DFT results

Sc4TaRu5 (R-3m) by r²SCAN → volume 16.1 Å³ per atom